DFT results

amorphous Si46N32C26H28 (SiCN:H, [H] = 21 at.%), one HCl molecule, site of lowest insertion energy in one supercell, nearest atom of the unperturbed glass 2.45 Å from its center, tightest contact H–N 1.73 Å, thermal motion neglected
functional: r²SCAN+rVV10
remark: the glass is a bond-switching model; bonds of the glass change; for the intact gas, which may also react with the glass; counted from a lower form of the glass
net molecular charge (Bader): -0.09 e
guest molecule bond length: 1.366 Å
largest single-atom displacement of the glass network: 0.58 Å
glass strain energy: 0.13 eV

a-InGaZnO4, O atom (bonded to 2 Ga and 1 Zn; 3.10 Å from the defect) at interstitial H (charge -1; as a hydroxyl; nearest metals Ga at 2.4 Å, Zn at 2.7 Å, In at 2.7 Å, Ga at 2.9 Å and Ga at 3.0 Å)
functional: r²SCAN
remark: not checked against measurements; a learned potential made the glass; metals trap two of the electrons, and in HSE06 such forms are almost never as stable as charge +1; includes a lasting rearrangement of the glass; without the cell's charged background, about 0.2 eV higher per unit of positive charge; with the core hole its sign may differ
initial-state O 1s core-level binding energy shift relative to the O average in the defect-free film: 0.54 eV
initial-state O 1s core-level binding energy shift relative to the same atom in the defect-free structure: 0.03 eV

Ge (Fd-3m, cubic), Ge primary knock-on atom (PKA), PKA coordinated by 4 Ge, 144-atom supercell, 0 K, recoil direction [0.69 1 -0.38], 54° from the direction to a bonded neighbor, impact parameter 1.3 Å with the Ge atom 4.5 Å ahead, single trajectory, PKA energy 27.1 eV
functional: r²SCAN molecular dynamics
distance between the recoiling atom and its original site 5.3 fs into the recoil: 0.45 Å
distance between the recoiling atom and its original site 8.01 fs into the recoil: 0.67 Å
distance between the recoiling atom and its original site 12.16 fs into the recoil: 1.01 Å
distance between the recoiling atom and its original site 17.87 fs into the recoil: 1.45 Å
distance between the recoiling atom and its original site 26.72 fs into the recoil: 2.12 Å
distance between the recoiling atom and its original site 39.68 fs into the recoil: 3.00 Å

β-Si3N4, nitrogen-on-silicon antisite defect, charge -3, atom: N with 2 N at 1.48 to 1.62 Å and 1 Si at 1.89 Å, part of the defect
functional: r²SCAN ΔSCF
remark: such values missed their lab check
N 1s core-level shift with respect to the site-averaged pristine bulk value: -0.74 eV
initial-state contribution to the N 1s core-level shift relative to the average over N sites in the perfect crystal: -0.42 eV
final-state contribution to the N 1s core-level shift relative to the average over N sites in the perfect crystal: -0.32 eV

N on O's site in amorphous In-Ga-Zn oxide (In:Ga:Zn = 2:1:1), at an O site originally bonded to Zn at 1.97 Å, In at 2.16 Å, In at 2.18 Å, In at 2.26 Å, Fermi level at the conduction band minimum, against ½N2 and ½O2
functional: DD-PBE0
remark: a learned potential made the glass; not checked against measurements, and a related check on crystals missed; a single hole may be bound too weakly; one site in one model
formation energy at charge 0: 4.99 eV

wurtzite GaN doped with Ti (12.5% of cation sites), charge-compensated by cation vacancies (4.17% of cation sites), cell relaxed to zero stress, single Ga40Ti6N48 SQS, all units switched together via the layered hexagonal phase
functional: r²SCAN
remark: not checked against measurements
ferroelectric switching energy barrier: 343.9 meV per formula unit
energy of the switched state relative to the initial state, with the dopant sites unchanged: 21.6 meV per formula unit
switched charge density along c divided by two (Ps): 131.1 μC cm⁻²

GaN in the flat-layer P6_3/mmc-type hexagonal structure (planarity imposed), 33.3% of cation sites occupied by Y, +3% biaxial strain relative to the wurtzite phase's (0001) plane, one Ga32Y16N48 SQS cell
functional: GGA-PBEsol
remark: not checked against measurements
a: 3.499 Å
unit-cell edge c: 4.851 Å

a-InGaZnO (In:Ga:Zn = 1:1:4), O atom (bonded to 1 In and 2 Ga at 1.82 to 2.25 Å), pristine, quenched model 2
functional: r²SCAN with semicore states
remark: such values missed their lab check; a learned potential made the glass
C_Q(¹⁷O): 5.39 MHz

substitutional F on the Ni site 4.4 Å below the Ni-terminated δ-Ni2Si(100) surface, unit cell with b < a < c
functional: rev-vdW-DF2
remark: this method missed its lab check on pure metals; the clean slab may be magnetic
substitution energy with F referenced to HF(g) − ½ H2(g) and Ni to ferromagnetic bulk Ni: 3.01 eV

zinc-blende GaAs (F-43m), interstitial Mn, with the pure elements as reservoirs
functional: r²SCAN with HSE06 band edges
remark: a lower state may be missing; not checked against measurements
ΔHf (EF = E_VBM + Eg/2): 1.62 eV
most stable charge state with the Fermi level at midgap: 2 e

O vacancy near the interface of amorphous HfO2 on one-layer WSe2, z = 4.2 Å into a-HfO2 (z = 0 at interface 2), bonding neighbors: 3 Hf
functional: TASK
remark: one site in one model; a nearby site is lower; a lower state of another sort isn't counted; not converged with the cell's size; a lower structure may be missing; the same calculation in HSE06 missed its lab check
effective U for charge state +1: -0.02 eV

gaseous trihydrido(trimethylamine)aluminium (AlH3(NMe3)), C atom (bonded to 3 H and N; one of 3 alike), isolated-molecule calculation
functional: r²SCAN ΔSCF on r²SCAN+rVV10 geometries
remark: its lab check passed, but lacked some of these elements
binding energy Eb of the carbon 1s level with respect to the vacuum level on a scale anchored to one measured peak: 292.14 eV
ΔBE(C 1s) vs. gas-phase CH4 (reference C bonded to 4 H): 1.30 eV
initial-state component of the C 1s binding energy shift with respect to C coordinated by 4 H atoms in gaseous CH4: 1.95 eV
final-state contribution to the C 1s core-level shift relative to C bonded to 4 H in gas-phase CH4: -0.65 eV

2H-MoTe2 (P63/mmc, hexagonal), germanium atom occupying a tellurium lattice site
functional: HSE
remark: a lower state may be missing
E_ZPL (hole capture, initial charge -1): 0.92 eV
lattice reorganization energy λ (h⁺ capture, initial q = -1): 0.41 eV
mean phonon energy Eph for capture of a hole by the -1 charge state: 15 meV
lower limit on the Huang–Rhys factor for hole capture by a center of charge -1: 27.7
classical hole capture barrier from the configuration coordinate diagram (initial charge -1): 0.17 eV
peak photon energy emitted if hole capture by the -1 charge state is radiative: 0.52 eV

Si–H oxidation in Si(SiH3)2(OH)–H (Si cluster model) by CH3CO3H(aq), reactants plus 3 explicit H2O, etchant conc. 1 M, multistep oxidative route
functional: ωB97M-V/C-PCM//B3LYP-D4
remark: this method missed its lab check
G(reactant complex) − G(separated reactants) at 25 °C: 21.5 kJ mol⁻¹
free energy of the Si–O bond-forming transition state TS1 relative to the isolated reactants at 25 °C: 86.2 kJ mol⁻¹
relative Gibbs energy of intermediate 1 (adduct, 25 °C, separated reactants = 0): 77.4 kJ mol⁻¹
G_rel of the 2nd TS (2 H transfers, T = 25 °C, zero at isolated reactants): 79.9 kJ mol⁻¹
free energy of intermediate 2 (an adduct) with respect to the isolated reactants at 25 °C: 28.8 kJ mol⁻¹
Gibbs energy of the third transition state relative to the separated reactants (H-O forms, Si-H breaks, O-O breaks and 3 H transfers, 25 °C): 106.1 kJ/mol

gas-phase dissociation TaEtCl3 → TaCl3 + C2H5
functional: B2GP-PLYP-D3(BJ)//ωB97X-D3(BJ)
remark: not checked against measurements; a ground state's spin is unsure
BDE at 0 K: 2.75 eV

gas-phase dissociative ionization e⁻ + RuCpH(CO) → RuCpH + CO⁺ + 2 e⁻
functional: B2GP-PLYP-D3(BJ)//ωB97X-D3(BJ)
remark: not checked against measurements
thermodynamic threshold energy at 0 K: 16.36 eV

SiH4 adsorbate on clean α-quartz SiO2(0001), siloxane-terminated, intact molecule, surface coverage 0.70 nm^-2
functional: RPA@PBEsol//r²SCAN+rVV10
remark: not checked against measurements
E_slab+ads − E_slab − E_ads,free: -0.12 eV

the Hf adatom on Al-terminated D022 Al3Hf(112), top atoms shifted to the lowest form found in the cut's own cell
functional: GGA-PBEsol
remark: the same calculation in r2SCAN missed its lab check on pure metals' adatoms; its lowest form is Hf on Al's site plus Al adatom; a lower path may exist; no saddle was resolved above the path's highest minimum; the saddle point is unconfirmed
energy of the saddle point for diffusion perpendicular to [11-1] with respect to the unreconstructed defect: 0.55 eV

isolated neutral Re–Bi diatomic system, lowest electronic state found, relative to the separated-atom limit
functional: scalar-relativistic ωB97M-V
remark: not checked against measurements
interatomic potential at 0.45 Å: 8140.0 eV
interatomic potential at 0.5 Å: 5646.3 eV
interatomic potential at 0.6 Å: 2935.2 eV
interatomic potential at 0.7 Å: 1644.6 eV
interatomic potential at 0.8 Å: 963.5 eV
interatomic potential at 0.9 Å: 585.7 eV

isolated neutral Br–Zr diatomic system, lowest unrestricted SCF solution located
functional: scalar-relativistic r²SCAN
expectation value of the S² operator with the atoms 2.2 Å apart: 1.43

unsupported 8-cation-layer HfO2 (100) slab cleaved from the tetragonal P42/nmc phase, indexing cell: 3.6 × 3.6 × 5.2 Å, surface substitution: O → 2 F, count on each face: 3 per 37 Å² cell
functional: LDA on r²SCAN+rVV10 geometries
remark: not checked against measurements; it may have no barrier to the lower form; only metastable
surface energy per unit area (mean of both faces, relative to the crystal and free HF and H2O at 0 K): -0.81 J/m²
ΔE vs. bulk m-phase (P21/c) and free HF and H2O at 0 K: -119.3 meV per cation
magnitude of the vacuum-level step across the film: 0.17 eV

ScF3(100), fivefold site, reaction Sc* + 3 F* + 2 HCOOH(g) → Sc vacancy + ScF(HCOO)2(g) + 2 HF(g) at a top Sc atom (originally bonded to 5 F), cell area 1.62 nm²
functional: rev-vdW-DF2//r²SCAN+rVV10
remark: r2SCAN+rVV10 missed its lab check on which materials etch; the vacancy's form may be peculiar to r2SCAN+rVV10
overall reaction energy per atom removed: 4.72 eV

t-ZrO2, interstitial tantalum
functional: r²SCAN
remark: this charge state isn't settled
closest tantalum–oxygen distance, charge state +1: 2.16 Å

ordered In0.125Al0.875N (Cm, monoclinic), carbon atom occupying an aluminum lattice site, ordered compound, not a random alloy, Wyckoff site 4b, 4 × N at d_avg = 1.89 Å
functional: r²SCAN
QTAIM charge of the C atom with the defect in the +1 charge state: 1.24 e
QTAIM charge of the C atom with the defect in the 0 charge state: 0.90 e
QTAIM charge of the C atom with the defect in the -1 charge state: 0.50 e

amorphous ternary oxide containing gallium and zinc in a mole ratio of 5 to 1, Zn atom (bonded to 4 O; 3.78 Å from the defect) at interstitial H (charge -1; as H on metal; nearest metals Ga at 1.7 Å, Ga at 2.0 Å, Ga at 2.5 Å, Zn at 2.9 Å and Ga at 3.1 Å)
functional: r²SCAN
remark: not checked against measurements; a learned potential made the glass; usually not the lowest form at this charge; without the cell's charged background, about 0.2 eV higher per unit of positive charge; with the core hole its sign may differ
initial-state Zn 1s core-level binding energy shift relative to the Zn average in the defect-free film: 0.26 eV
initial-state Zn 1s core-level binding energy shift relative to the same atom in the defect-free structure: -0.02 eV

surface reaction Nb(CH3)3Cl2(ads) + SiI3(ads) → Nb(CH3)3Cl(ads) + SiClI3(ads) on Si-terminated NbSi2(10-12)
functional: harmonic transition-state theory on optB88-vdW//rev-vdW-DF2
remark: the same calculation in rev-vdW-DF2 missed its lab check on barriers; only an estimate, as no saddle converged
log10 of the forward rate coefficient in s⁻¹ per surface site at 200 °C, for unit coverages of the reactants: 3.1
log10 of the forward rate coefficient in s⁻¹ per surface site at 300 °C, for unit coverages of the reactants: 5.3
log10 of the forward rate coefficient in s⁻¹ per surface site at 400 °C, for unit coverages of the reactants: 6.9
log10 of the reverse rate coefficient in s⁻¹ per surface site at 300 °C, for unit coverages of the reacting species: 11.7

polar orthorhombic (Pca21) Hf0.5Zr0.5O2 with La on 12.5% of the cation sites and compensating vacancies on 3.12% of the O sites, (111) thin film under 0% biaxial strain, one quasirandom Hf14Zr14La4O62 supercell
functional: r²SCAN+rVV10
mass density: 7.907 g/cc
effective polar-mode frequency: 263 1/cm

bare Nb(110) surface
functional: PBEsol on r²SCAN+rVV10 geometries
electron work function: 4.61 eV

H(ads) on Ru(0001) with an existing CH coverage of 9.8 nm⁻², A = 1.02 nm²
functional: rev-vdW-DF2
net QTAIM charge on the adsorbate: -0.24 e
change in work function due to adsorption: 0.00 eV
wavenumber of the stiffest harmonic adsorbate mode: 1202 1/cm

first intermediate in the aqueous cleavage of the Si-O bond of Si(OH)2F-OSi(OH)3 (a cluster model of SiO2) by water, 3 further explicit waters, in pure water, associative path; at this point: adduct
functional: B3LYP-D4/C-PCM
distance between the central Si and the leaving O: 1.644 Å

bare Mo(110) surface, C atom (bonded to H, 2 C and Ru; one of 2 alike) of intact adsorbed RuCp2, surface concentration Γ = 0.89 nm⁻²
functional: r²SCAN ΔSCF on r²SCAN+rVV10 geometries
remark: its lab check passed, but had no case like this; partly dissociated, with a bond stretched by over 18%
C 1s binding energy (referenced to the Fermi level, calibrated to one measured line): 284.18 eV

the gas-phase dissociation Zr(vinyl)Cl3 → ZrCl3 + C2H3
functional: CCSD(T)//ωB97X-D3(BJ)
remark: not checked against measurements
BDE at 0 K: 3.40 eV